compound & case & functional & remark & result \\
\hline
acid hydrolysis of the Si–N bond in the silicon nitride cluster model Si(NHSiH3)2F-NHSiH3 by H3O⁺ in aqueous solution & 3 extra explicit H2O, [etchant] = 1 M, associative pathway & LC-ωPBE-D3(BJ)/SMD//B3LYP-D4 & this method missed its lab check; the change with temperature is unreliable; ωB97M-V's Si-N barriers are far below those from measured etch rates & log10 of the Eyring rate per bond in s⁻¹ (80 °C, 1 mol/L of etchant) 3.9; log10 of the Eyring rate per bond in s⁻¹ (160 °C, 1 mol/L of etchant) 3.9 \\
aqueous cleavage of the Si-O bond of Si(OH)3-OCH3 (a cluster model of deposited SiO2) by acid hydrolysis with H3O⁺ & 3 extra explicit H2O, [etchant] = 1 M, associative pathway & DLPNO-CCSD(T)/CBS//B3LYP-D4 plus ωB97M-V/SMD solvation & this method missed its lab check; the change with temperature is unreliable; probably too high, as the hydronium must stay beside the bond & log10 of the Eyring rate per bond in s⁻¹ (80 °C, 1 mol/L of etchant) 0.6; log10 of the Eyring rate per bond in s⁻¹ (160 °C, 1 mol/L of etchant) 0.9 \\
Si–N bond rupture upon NH3 attack on the silicon nitride model compound Si(NHSiH3)2(OH)-NHSiH3 in aqueous media & 3 extra explicit H2O, [etchant] = 1 M, associative pathway & LC-ωPBE-D3(BJ)/SMD//B3LYP-D4 & this method missed its lab check; the change with temperature is unreliable; ωB97M-V's Si-N barriers are far below those from measured etch rates & log10 of the Eyring rate per bond in s⁻¹ (80 °C, 1 mol/L of etchant) -1.8 \\
the aqueous cleavage of the Ge-H bond of Ge(SiH3)(OH)2-H (a cluster model of SiGe) by water & 3 further explicit waters, in pure water, associative path & PBE0-D3(BJ)/SMD//B3LYP-D4 & this method missed its lab check; the change with temperature is unreliable; ωB97M-V's barriers for Ge and SiGe are far above those from measured etch rates & log10 of the Eyring rate per bond in s⁻¹ (80 °C, in pure water) -7.4; log10 of the Eyring rate per bond in s⁻¹ (160 °C, in pure water) -5.2 \\